Calculated properties

According to HSE06@PBE, the GeSiO₄(1 0 0) surface (P4̄2₁m, tetragonal) (4.4 Å film) has a calculated band gap of 5.8 eV.

At the PBEsol level, a P-on-Se substitution in Pb₃S₂Se (P2/m, monoclinic) (1 in 4) shows a lattice constant a of 7.268 Å, a lattice constant b of 4.169 Å, a lattice constant c of 10.33 Å, a mean distance from the doped site to its 6 nearest neighbours of 2.881 Å and a change in volume per atom of -2.002 %.